Calculated properties

At the ωB97X-D3(BJ) level, the gas-phase protolysis Al(CH3O)Cl2 + CH3OH → Al(CH3O)2Cl + HCl shows an Al–O internuclear separation for the new bond in the first-listed product of 1.67 angstrom, a Mayer bond order of the new Al-O bond in the first product of 1.22, a q_Hirshfeld(Al) in product 1 of 0.67 e, a newly formed H–Cl bond distance in product 2 of 1.28 angstrom and a second-product Mayer bond order for the newly created H–Cl bond of 0.99. According to ωB97X-D3(BJ), the product complex of the gas-phase ligand exchange Cu(P(CH3)3)(acac) + Al(CH3)3 → Cu(P(CH3)3)(CH3) + Al(acac)(CH3)2 (singlet; acac: acetylacetonate) has an Al-O bond distance (bond that forms during the reaction) of 1.84 angstrom and a Mayer bond order of the new Al–O bond made by the reaction of 1.37.